Calculated properties

formula	symmetry	system	functional	remark	surface energy [J/m2]	experimental value
MnCu2Al Heusler alloy(110) slab	Fm-3m	8.3 Å thin film	LDA	doubtful: it includes the strain energy of another functional's geometry	1.9	-
CdO(110) slab	I4/mcm	10.8 Å thin film	HSE	-	0.6	CdO (Fm-3m): mean surface energy = 0.5 J/m² (rough surface enthalpy from heat of dissolution of powder, heat of solution calorimetry)
BaZnOS(100) slab	Pca21	15.6 Å thin film	SevenNet-l3i5 (machine-learned potential)	-	0.3	-
PbCuF4	C2/m	(010) surface, 11.5 Å film	GGA-PBEsol	doubtful: the cells may differ in a second way, such as a distortion that only some of them made, so their differences needn't come from the stated change	0.3	-
Rb2LiVS4(010) slab	Fddd	6.5 Å thin film	LDA	doubtful: it includes the strain energy of another functional's geometry	0.2	-
KTlCl2(110) slab	Fm-3m	5.3 Å thin film	PET-OMat-S (machine-learned potential)	-	0.1	-
TaNb2W3(101) slab	P4/mmm	12.2 Å thin film	optB88-vdW	doubtful: it includes the strain energy of another functional's geometry	3.3	-
CrAl12(001) slab	Im-3	7.5 Å thin film	LDA+SOC	doubtful: it includes the strain energy of another functional's geometry	1.3	-
AgPbSeF(100) slab	P4/nmm	12.3 Å thin film	PET-MAD-S 1.6 (machine-learned potential)	-	0.5	-
NbWMo2(110) slab	F-43m	6.7 Å thin film	r²SCAN	-	3.2	-
In3Ga2P2As3(010) slab	Cm	8.2 Å thin film	HSE	-	0.6	-
SrPd2Au4(100) slab	I4/mmm	3.5 Å thin film	GGA-PBEsol	-	1.4	-
Pt6Ni5Al(100) slab	C2/m	19.4 Å thin film	HSE12	doubtful: it includes the strain energy of another functional's geometry	1.4	-
BeCdSe2	Pmn21	(100) surface, 11.7 Å film	LDA	doubtful: it includes the strain energy of another functional's geometry	0.4	-
AgCu3(001) slab	Imma	22.1 Å thin film	EAM (force field)	-	1.0	-
VMoRu(101) slab	P4/nmm	11.5 Å thin film	SOGGA	doubtful: it includes the strain energy of another functional's geometry	3.4	-
VCo3(0001) slab	P63/mmc	12.0 Å thin film	MACE-MPA-0 (machine-learned potential)	-	2.3	-
powellite (CaMoO4)	-	(001) face, 11.3 Å thin film	WC	doubtful: it includes the strain energy of another functional's geometry	0.5	-
tetragonal BaO2(100) slab	-	20.8 Å thin film	GGA-PBEsol	-	1.0	-
SrPt2GaGe(100) slab	P4/nmm	8.6 Å thin film	GGA-PBEsol	-	1.0	-
Fe3Pt	P63/mmc	(0001) surface, 14.9 Å film	GGA-PBEsol	-	2.2	-
Pd7Cu5(100) slab	C2/m	3.6 Å thin film	HSE12s	doubtful: it includes the strain energy of another functional's geometry	1.5	-
PtNi2B(001) slab	Cmcm	10.5 Å thin film	r²SCAN	-	2.1	-
TiTaCu(100) slab	P4/nmm	8.0 Å thin film	MACE-MPA-0 (machine-learned potential)	-	2.0	-
WNi3	I4/mmm	(100) surface, 3.5 Å film	GGA-PBEsol	-	3.0	-
MgCu2SiSe3Te	Cm	(010) surface, 16.3 Å film	r²SCAN+SOC	-	0.5	-
Hf4NiAl	P4/mcc	(101) surface, 4.1 Å film	SOGGA	doubtful: it includes the strain energy of another functional's geometry	2.1	-
Ru2AlSi(110) slab	P4/mmm	6.2 Å thin film	PET-OMAD-S (machine-learned potential)	-	2.2	-
Ba2YO3F(100) slab	P4/nmm	8.7 Å thin film	r²SCAN	-	0.7	-
Au2Ag7Ga2(010) slab	C2/m	8.0 Å thin film	r²SCAN	-	1.1	-
La2Zr2O5Te2(101) slab	I4/mmm	8.1 Å thin film	N12	doubtful: it includes the strain energy of another functional's geometry	0.6	-
In2Sn7(10-10) slab	P-31m	9.8 Å thin film	PET-MAD-S 1.6 (machine-learned potential)	-	0.3	-